Calculated properties

HSE06 with spin–orbit coupling gives mobile holes (h⁺) in cubic Ba2 Lu1 Nb1 O6 in Fm-3m a Seebeck coefficient at 600 K and a carrier concentration of 1e+18 cm⁻³ of 833 uV/K, a Seebeck coefficient at 600 K and a carrier concentration of 1e+19 cm⁻³ of 635 uV/K, a Seebeck coefficient at 600 K and a carrier concentration of 1e+20 cm⁻³ of 437 uV/K and a Seebeck coefficient at 600 K and a carrier concentration of 1e+21 cm⁻³ of 240 uV/K.